## Cd3ZnTe4 (space group Pmc21), (110) surface, 8.6 Å film
HSE06 hybrid DFT results
theoretical smallest direct gap: 2.305 eV

## Cs2RbI3 (space group Immm), (100) surface, 10.6 Å film
HSE12s results
theoretical smallest direct gap: 4.342 eV

## lithium yttrium arsenide Li3YAs2 (space group P-3m1, trigonal), (10-10) slab, 10.9 Å film
HSEsol results
theoretical smallest direct gap: 0.929 eV

## Al2 In2 N1 P3 (space group P3m1, trigonal), (11-20) slab, 5.8 Å film
mTASK results
theoretical smallest direct gap: 2.137 eV